LDA run on nevskite (BiSe) (P3̄m1), neutral C interstitial (Cᵢ), supercell of 36 atoms, under bismuth-rich conditions (remark: doubtful: it includes the strain energy of another functional's geometry) finished: formation enthalpy = 4.88 eV
r2SCAN run on C16 Zr2Ni (I4/mcm), neutral H interstitial, 24-atom cell, Ni-rich (remark: doubtful: it includes the strain energy of another functional's geometry) finished: formation enthalpy = -0.75 eV
optB88-vdW run on tin cadmium telluride SnCdTe₂ (R3̄m), neutral interstitial Sn (Snᵢ), relative to the pure elements, supercell of 28 atoms finished: formation enthalpy = 1.45 eV
optB88-vdW run on rutile RuO₂, neutral Ru vacancy defect (VRu), supercell of 24 atoms, under ruthenium-rich conditions (remark: doubtful: it includes the strain energy of another functional's geometry) finished: formation enthalpy = 3.35 eV
r²SCAN+rVV10 run on Mg-Al compound MgAl₂ (Cmmm), neutral Al vacancy defect (VAl) (site 3 of 3), supercell of 36 atoms, under magnesium-rich conditions (remark: doubtful: it includes the strain energy of another functional's geometry) finished: formation enthalpy = 0.91 eV
PET-OMat-S (machine-learned potential) run on Mg3Sb2 (P-3m1), neutral Mg vacancy (6-fold site), 45-atom cell, Mg-rich finished: formation enthalpy = 1.32 eV
PBEsol run on hafnium titanium molybdenum silicide HfTiMo₂Si₄ (C2/m), neutral B interstitial (Bᵢ), relative to the pure elements, supercell of 32 atoms finished: formation enthalpy = 0.42 eV
PBEsol run on HfZr₃CN₃ (R3m), neutral N vacancy defect (VN) (site 1 of 3), relative to the pure elements, supercell of 32 atoms finished: formation enthalpy = 3.24 eV
PBE run on scandium aluminum nitride Sc₃AlN₄ (C2/m), neutral antisite Al on the Sc sublattice (AlSc) (site 2 of 2), relative to the pure elements, supercell of 32 atoms finished: formation enthalpy = 1.88 eV
PBE run on rock-salt PbS, neutral antisite S on the Pb sublattice (SPb), supercell of 32 atoms, under sulfur-rich conditions finished: formation enthalpy = 1.82 eV
vdW-DF2 run on IrCu2 (P-3m1), neutral H interstitial, under -1.5% of biaxial strain in the (0001) plane ({111} on the underlying cubic axes), 27-atom cell, Cu-rich (remark: doubtful: it includes the strain energy of another functional's geometry) finished: formation enthalpy = 0.89 eV
PET-OMat-S (machine-learned potential) run on ZrPtS₂Se₂ (P3m1), neutral antisite Se on the S sublattice (SeS) (next to 3 Zr), relative to the pure elements, supercell of 24 atoms (remark: doubtful: it includes the strain energy of another functional's geometry) finished: formation enthalpy = 0.37 eV
PBEsol run on titanium carbide Ti₂C (Fd3̄m), neutral interstitial C (Cᵢ), supercell of 24 atoms, under carbon-rich conditions finished: formation enthalpy = -1.92 eV
LDA run on Mg3MnTe4 (P-4m2), neutral Mg interstitial, 32-atom cell, from the pure elements (remark: doubtful: it includes the strain energy of another functional's geometry) finished: formation enthalpy = 0.34 eV
PBE+D3(BJ) run on wurtzite MgO (P6₃mc), neutral Cu interstitial (Cuᵢ), supercell of 36 atoms, under oxygen-rich conditions (remark: doubtful: it includes the strain energy of another functional's geometry) finished: formation enthalpy = 5.55 eV
PBEsol run on alpha-quartz SiO2 (P3121), neutral O vacancy, 27-atom cell, Si-rich finished: formation enthalpy = 1.10 eV